Simulation summary

| Compound | Symmetry | Functional | Remark | Enthalpy of formation [eV per atom] |
|---|---|---|---|---|
| Pt2Pd2GeSi3 | Pm | PW91 | doubtful: it includes the strain energy of another functional's geometry | -0.5 |